Simulation summary

Formula  Symmetry  Functional  Remark  ΔH$_f$ [eV atom⁻¹]
Nb$_3$Se$_{12}$I  P4/mnc, No. 128  r²SCAN  -  -0.67
CsCaMnCl$_6$  C2, No. 5  HSE06  -  -1.89
Mg$_5$Sc$_3$  I4/mmm, No. 139  HSE06  doubtful: it includes the strain energy of another functional's geometry  -0.04
TaRhNi$_4$  F$\bar{4}$3m, No. 216  MACE-MPA-0 (machine-learned potential)  -  -0.29
Mg$_4$ScSe$_5$  I4/mmm, No. 139  PBEsol  -  -1.32
SrTeO4  C2/c  SevenNet-0 (machine-learned potential)  -  -1.79
Hf$_{12}$TeS$_3$  P1, No. 1  optPBE-vdW  -  -0.59
Ga$_2$Se$_3$S$_2$  Cm, No. 8  r²SCAN  -  -0.48